Calculations on ScAlN2 [P3m1] with GGA-PBE yield an E$_{form}$ of -1.44 eV atom⁻¹.

With GGA-PBE, we obtain for D03 NiFe$_3$ a DOS within ~0.2 eV of E$_F$ of 1.163 states/eV per atom, a mean magnitude of the group velocity on the Fermi surface of 2.147 10⁵ m/s, a spin polarization ratio near the Fermi energy of -62.16 % and a largest on-site spin moment of 2.681 μ_B.

Calculations on a (100) slab of tetragonal ThHfSi$_2$O$_8$ [#119] (10.3 Å thick) with HSE06 hybrid DFT yield a computed minimum direct energy gap of 5.970 eV.

Calculations on a neutral Fe vacancy in monoclinic FeKSe$_2$ [#15] (simulation box of 32 atoms) with r2SCAN meta-GGA yield an average outward displacement of the defect's nearest neighbors of -0.143 Å and a maximum host-atom displacement Δr$_{max}$ of 0.695 Å.

With GGA-PBE, we obtain for a (100) film of TiSi (about 11 Å thick, with Ta for the outermost Ti) (remark: doubtful) a DOS within ~0.2 eV of E$_F$ of 0.645 states/eV per atom.

With GGA-PBE, we obtain for Zn4Cd4S4Se3Te [Pm] a D$_{calc}$ of 4.920 g/cm3, a ⟨d$_{NN}$⟩ of 2.476 Å, a unit-cell parameter a of 7.227 Å, a cell length b of 4.146 Å, a unit-cell parameter c of 13.74 Å and a conventional unit cell angle β of 99.32 degrees.

Calculations on a 2D sheet of SiGe$_3$H with HSE06 hybrid DFT yield a conduction band minimum below the vacuum level of 3.60 eV.

With GGA-PBE, we obtain for trigonal SnInAg [#156] a volume of 24.0 A^3/atom.

Calculations on CeMn2Ge2 [I4/mmm] with GGA-PBEsol (remark: doubtful) yield a DOS within ~0.2 eV of E$_F$ of 0.977 states/eV per atom and a spin polarization ratio near the Fermi energy of 3.76 %.

Calculations on a Sb-for-Sn substitution in rhombohedral GeSiCSn [#160] (on 1 of 7 sublattice sites) with MACE-MPA-0 (machine-learned potential) yield a substitutional energy of 0.70 eV.

Calculations on a (010) slab of monoclinic ZnCd$_2$STe$_2$ [#8] (4.4 Å thick) with GGA-PBE yield a surface energy of 0.18 J/m².

Calculations on a neutral Ba vacancy in frankdicksonite (barium difluoride) (Ba-rich case, periodic cell with 24 atoms) with GGA-PBE yield a ΔE$_f$ of 13.28 eV.

With PBE+D3(BJ), we obtain for a sheet of Pb3SnO4 [Pm] (1 layer) (remark: doubtful) an ionisation energy of 4.92 eV.

Calculations on the (001) surface of AuSb2 [Pa-3] (13.3 Å film) with r2SCAN meta-GGA yield a DOS within ~0.2 eV of E$_F$ of 0.354 states/eV per atom.

With WC, we obtain for a sheet of MnPtSe4 a largest on-site spin moment of 3.033 μ_B.

Calculations on Si substituting for Al (next to 3 As and 1 Sb) in Al3PAsSb [P3m1] (8.33% Si) with MS2 yield a computed largest energy gap near the Fermi level of 0.266 eV and a computed E$_{gap}$ (HOMO-LUMO) of 0.000 eV.